DFT results

According to DFT-r2SCAN, CsCu(SO4)2 (C2/m) has an electron DOS mass m$_{de}$ of 7.4 m₀, an effective conduction band density of states (300 K) of 5e+20 cm^-3, an energy separation to the next conduction band of the same spin of 0.10 eV, an effective hole mass of 4.1 m₀, a m*$_{DOS}$,h of 5.1 m₀ and a N$_V$ (300 K) of 2.9e+20 cm^-3.
At the DFT-r2SCAN level, Fe$_4$PrB$_4$ (P4$_2$/n, No. 86) shows a bulk resistivity times mean free path along the axis where the product is largest of 50.8 ×10⁻¹⁶ Ω m².
At the DFT-r2SCAN level, Pt$_{14}$FeNb (P4/mmm, No. 123) shows a zz component of the Nb electric-field-gradient tensor in its principal axis system of -1.94 ×10²¹ V/m², an asymmetry parameter of the electric field gradient at Nb of 0.00, a magnitude of C$_Q$(Nb) of 15.0 MHz, a highest nuclear quadrupole resonance frequency of niobium of 2.50 MHz, a zz component of the Fe electric-field-gradient tensor in its principal axis system of -2.65 ×10²¹ V/m² and an asymmetry parameter of the electric field gradient at Fe of 0.00.
At the DFT-r2SCAN level, AlGa$_2$Mg$_3$ (Ibam, No. 72) shows a Ga 4s electron count per atom (filled states) of 1.5, a centre of gravity of the occupied Ga 4s states with respect to the Fermi energy of -6.21 eV, a Ga 4p electron count per atom (filled states) of 3.2, a centre of gravity of the occupied Ga 4p states with respect to the Fermi energy of -2.54 eV, an Al 3p electron count per atom (filled states) of 2.4 and a centre of gravity of the occupied Al 3p states with respect to the Fermi energy of -4.31 eV.
According to DFT-r2SCAN, InMnLi$_2$S$_4$ (P2/m, No. 10) has a Mn 3d contribution to N(E$_F$) in states per eV per Mn atom of 0.52, an In 5s contribution to N(E$_F$) in states per eV per In atom of 0.003, an In 5p contribution to N(E$_F$) in states per eV per In atom of 0.011 and a S 3p contribution to N(E$_F$) in states per eV per S atom of 0.29.
According to DFT-r2SCAN, BiAlO3 (Pmc21) has a Bi 6s electron count per atom (filled states) of 1.7, an occupied Bi 6s band center relative to the valence band maximum of -8.24 eV, a Bi 6p electron count per atom (filled states) of 1.3, an occupied Bi 6p band center relative to the valence band maximum of -3.60 eV, an Al 3p electron count per atom (filled states) of 0.7 and an occupied Al 3p band center relative to the valence band maximum of -4.39 eV.
According to r²SCAN+rVV10, HgCaSrP$_2$ (Cmc2$_1$, No. 36) has an average volume per atom of 24.5 A^3/atom.
At the DFT-r2SCAN level, Cu2ZrSeS2 (C2/m) shows a B/G ratio of 2.40, a P-wave velocity V$_P$ of 4.29 km s⁻¹, a transverse sound velocity of 2.22 km s⁻¹, an average sound velocity of 2.48 km s⁻¹, a θ$_{Debye}$ of 276 K and a minimum phonon thermal conductivity of 0.67 W/mK.